DFT results

Mn2GeTe2F2 in P-4m2 | r2SCAN | electron effective mass m*: 1.10 m0
La<sub>6</sub>PdSn<sub>2</sub> in #189 | r2SCAN | average volume of lanthanum atoms by Bader partitioning: 29.0 Å³ | average volume of palladium atoms by Bader partitioning: 33.6 Å³ | average volume of tin atoms by Bader partitioning: 42.0 Å³
Hf<sub>3</sub>Ir<sub>2</sub>Rh in #123 | r2SCAN | ε<sub>2</sub>^inter(0.5 eV): 50 | ε<sub>2</sub>^inter(0.75 eV): 34 | ε<sub>2</sub>^inter(1 eV): 21 | ε<sub>2</sub>^inter(1.25 eV): 17 | ε<sub>2</sub>^inter(1.5 eV): 17 | ε<sub>2</sub>^inter(2 eV): 12
Bi<sub>2</sub>MgRb<sub>2</sub>Yb in #115 | r²SCAN+rVV10 | modulus of the magnesium nuclear quadrupole coupling e²Qq/h: 3.62 MHz | Mg NQR frequency ν<sub>NQR</sub> (highest line): 1.09 MHz | Bi-site V<sub>zz</sub>: -41.1 ×10²¹ V/m² | Bi quadrupolar asymmetry parameter η<sub>Q</sub>: 0.60 | modulus of the bismuth nuclear quadrupole coupling e²Qq/h: 419 MHz | Bi NQR frequency ν<sub>NQR</sub> (highest line): 67.8 MHz
Al<sub>3</sub>Ge<sub>2</sub>RhScY<sub>2</sub> in #38 | r2SCAN | Rh-site V<sub>zz</sub>: 2.26 ×10²¹ V/m² | Rh quadrupolar asymmetry parameter η<sub>Q</sub>: 0.77 | Ge-site V<sub>zz</sub>: -8.04 ×10²¹ V/m² | Ge quadrupolar asymmetry parameter η<sub>Q</sub>: 0.34 | modulus of the germanium nuclear quadrupole coupling e²Qq/h: 38.1 MHz | Ge NQR frequency ν<sub>NQR</sub> (highest line): 6.29 MHz
Ca<sub>5</sub>Zn<sub>4</sub> in #14 | r2SCAN | ħω_p: 2.91 eV | root-mean-square Fermi velocity: 3.22 ×10⁵ m/s | resistivity–mean free path product (ρλ): 20.5 ×10⁻¹⁶ Ω m² | minimum plasma energy ħω_p: 2.63 eV | Drude plasma energy (maximum over directions): 3.17 eV | best-axis ρλ: 17.2 ×10⁻¹⁶ Ω m²
Al<sub>3</sub>La<sub>2</sub>Pd<sub>4</sub>Sc in #115 | r2SCAN | spectral width of the indefinite-permittivity range: 0.00 eV | mean imaginary dielectric constant ε₂ due to interband transitions at wavelengths of 800 to 2500 nm: 41
CoIr<sub>3</sub>La<sub>8</sub> in #166 | r²SCAN+rVV10 | calculated band gap with SOC: 0.00 eV
Cu3Ag in Cmmm | r2SCAN | ε<sub>1</sub> at 633 nm: -10 | imaginary relative permittivity (2nk) at 633 nm: 6.1
Ca<sub>3</sub>La<sub>2</sub>O<sub>12</sub>Sb<sub>2</sub>Sr in #1 | r2SCAN | electron occupation of the 5p subshell per antimony atom: 1.0 | barycentre of the filled part of the Sb 5p band referenced to the valence band edge E<sub>v</sub>: -3.81 eV | electron occupation of the 2p subshell per oxygen atom: 5.1 | barycentre of the filled part of the O 2p band referenced to the valence band edge E<sub>v</sub>: -1.52 eV
ZnZr in #221 | r2SCAN | average volume of zirconium atoms by Bader partitioning: 16.9 Å³ | average volume of zinc atoms by Bader partitioning: 19.8 Å³
LaMnRhP2 in I-4m2 | r2SCAN | DOS(E<sub>F</sub>): 0.55 per eV per atom
PtPTe in Pbcn | r²SCAN+rVV10 | average volume of platinum atoms by Bader partitioning: 22.9 Å³ | average volume of phosphorus atoms by Bader partitioning: 16.3 Å³ | average volume of tellurium atoms by Bader partitioning: 29.1 Å³
O<sub>12</sub>P<sub>3</sub>TaTi in #161 | r2SCAN | volume per atom: 13.9 Å³/atom
perovskite CuF<sub>3</sub>K in #140 | r²SCAN+U | energy above the convex hull: 0.0 meV atom⁻¹ | density ρ: 3.98 g/cc
NiRhTa<sub>4</sub> in #97 | r2SCAN (remark: metallic, and in good metals electrons carry most of the heat) | bulk-to-shear modulus ratio: 3.00 | longitudinal sound velocity: 4.75 km/s | shear wave velocity: 2.28 km/s | average speed of sound: 2.56 km/s | Debye temp.: 301 K | minimum phonon thermal conductivity: 0.81 W/(m·K)